DFT results

Ti2NbTa2C5 [R3m], -0.75% axial strain in the [0001] direction / r2SCAN / mean transverse strain ε_trans 0.171 %
Na2BaFe4F12 [Cm] / PBE+U / atomic volume 14 A^3/atom